rev-vdW-DF2//r2SCAN+rVV10 predicts that the reaction O-InMe(dmp)* + H2O → O-In(OH)(dmp)* + CH4 (co-reactant's ligand exchange; following O-H* + InMe2(dmp) → O-InMe(dmp)* + CH4; the grafted In is bonded to two O of the surface; dmp = 3-dimethylaminopropyl) on non-crystalline InGaZnO4 bearing 6.9 surface OH groups per nm² (slab area 1.16 nm² per cell) (remark: r2SCAN+rVV10 missed its lab check on barriers; one patch of a glass that a learned potential made; the barrier may be largely the molecule's release from another site) has an activation barrier (from the adsorbed state) of 1.44 eV, a transition-state energy (relative to the separated reactants) of 0.67 eV and a reverse barrier (from the adsorbed products) of 1.48 eV.
RPBE//rev-vdW-DF2 gives CH3C(O)CHC(O)CHO* → CH3C(O)CHC(O)CO* + H* on Cu(111) (remark: not checked against measurements) a reaction energy (each species adsorbed separately) of 0.15 eV.
rev-vdW-DF2 predicts that SiFI2 adsorbed on NiSi(111) exposing both Ni and Si atoms has a net Bader charge on the adsorbate of -0.11 e, a work function change on adsorption (one adsorbate per 1.16 nm²) of 0.03 eV and a highest harmonic wavenumber of the adsorbate of 825 cm-1.
PW6B95-D3(BJ)//ωB97X-D3(BJ) predicts that the gas-phase abstraction Ru(cymene)(tmm) + H → Ru(cyclo[C(CH(CH3)2)CHCHC(CH2)CHCH])(tmm) + H2 (cymene: p-cymene, tmm: trimethylenemethane) (remark: the same calculation in ωB97M-V missed its lab check on activation energies) has an activation enthalpy at 298 K (from separated reactants, doublet path) of 14.1 kJ/mol.
LC-ωPBE-D3(BJ)/SMD//B3LYP-D4 with no outer waters predicts that the aqueous conversion of [Ga(C3H6NO2)(H2O)4]²⁺ (octahedral, singlet, ligand bound by 1 amine N and 1 carboxyl O) to [Ga(C3H7NO2)(OH)(H2O)4]²⁺ (octahedral, singlet, ligand bound by 1 carboxyl O, protonated at amine N) (balanced by liquid water; ligand, in any protonation state: L-alaninate) (remark: not checked against measurements) has a standard Gibbs energy change at 25 °C of 9.7 kJ/mol.
harmonic transition-state theory on rev-vdW-DF2 gives the surface reaction HCl_ad → Cl_ad + H_ad on Rh(111) in the presence of 6.0 preadsorbed I per nm² (cell cross-section 1.01 nm^2) (remark: this method missed its lab check on clean surfaces' barriers; any barrier to entering the layer is left out) a log10 of the reaction probability per collision from the gas (300 °C, if the layer doesn't block it) of -0.2.
transition-state theory on rev-vdW-DF2//r2SCAN+rVV10 gives the reaction HfCl4 → HfCl3* + Cl* at a full inhibitor layer of (dimethylamino)trimethylsilane (bound by SiMe3(NMe2) → SiC5H14N* + ½ H2; 1.8 per nm²), less one molecule per cell, on bare Pt(111) (1.67 nm² cell, gas at 10 Pa) (remark: not checked against measurements; an unconfirmed saddle; the product can fall back, so it assumes a further step that takes 1 s; with estimated vibrations) a log10 of the net rate per site in s⁻¹, ignoring competing reactions (150 °C) of -2.5, a log10 of the net rate per site in s⁻¹, ignoring competing reactions (250 °C) of -1.8 and a log10 of the net rate per site in s⁻¹, ignoring competing reactions (350 °C) of -1.4.
PBE0-D3(BJ)//ωB97X-D3(BJ) predicts that the gas-phase dissociative ionization e⁻ + GaH2(NEt2) → GaH2⁺ + NEt2 + 2 e⁻ (remark: not checked against measurements) has a thermochemical threshold energy at 0 K of 10.28 eV.
DFT (LDA) predicts that anatase-phase TiO2 in which 2 Al and 2 Ta replace Ti atoms in a cell of 8 formula units (minimum-energy configuration among those examined, no residual stress, sp. gr. C222, anatase parent-cell axes (a ≤ b), monodomain at constant strain and 0 K) (remark: the same calculation in r2SCAN+rVV10 missed its lab check) has a mean static permittivity of 26.0, a static permittivity along a of 29.3, a static permittivity along b of 29.3 and a static permittivity along c of 19.3.
DFT-r2SCAN gives O2 as a molecular interstitial in an amorphous oxide with cation composition In:Ga = 2:1 (charge -1, as a superoxide ion, with O bonded to Ga at 2.16 Å, and O bonded to In at 2.31 Å) (remark: a learned potential made the glass) a O-O bond length of 1.318 Å, a highest harmonic wavenumber of the defect's atoms, with the host held of 1206 cm-1 and a mean Bader charge of that O of -0.40 e.
DFT-HSE06 predicts that aluminum on the indium site with added hydrogen near the interface of a-HfO2 on a-In2O3 (0.3 Å into the a-In2O3 from interface 1) (remark: one site in one model; shallow levels aren't counted) has a stable charge across the gap of amorphous In2O3 of 1 e.
r2SCAN+rVV10//rev-vdW-DF2 gives CH2C(C)C(C)CH2O adsorbed on Ru(0001) with an O precoverage of 11.8 nm⁻² (cell cross-section 1.02 nm^2) (remark: the same calculation in rev-vdW-DF2 missed its lab check on clean surfaces) a formation energy (against CH4(g), H2O(g) and H2(g)) of 9.89 eV and a change in adsorption energy from the clean surface (positive if weaker) of 3.38 eV.
DFT-HSE06 predicts that a silicon monovacancy in 4H-silicon carbide (h configuration on the Si sublattice, M(q = 0) = 2 μ_B, M(q = -1) = 3 μ_B, with the q = 0 state metastable) (remark: may be a broken-symmetry spin state; such energies were too low in their lab check) has a vertical emission energy if radiative (electron capture at charge 0) of 1.66 eV, a vertical photoionization energy (electron release from charge -1) of 2.14 eV, a vertical emission energy if radiative (hole capture at charge -1) of 1.00 eV and a vertical photoionization energy (hole release from charge 0) of 1.48 eV.
r2SCAN-D4//ωB97X-D3(BJ) gives the gas-phase dissociation WOF4(NHMe2) → WOF4 + HNMe2 (remark: not checked against measurements) a bond dissociation energy at 0 K of 1.20 eV.
LAK + defect scattering theory predicts that chlorine displaced off-center from the nickel lattice site in Al3Ni (space group Pnma, orthorhombic) (remark: not checked against measurements) has a residual resistivity in the dilute limit (averaged over directions) of 46.2 μΩ cm per at.%.
DFT-r2SCAN predicts that the Σ3 (22-1)/(001)[1-10] asymmetric tilt GB in B1-TaC has a radius of the largest interstitial hole, to the nearest nucleus of 1.95 Å.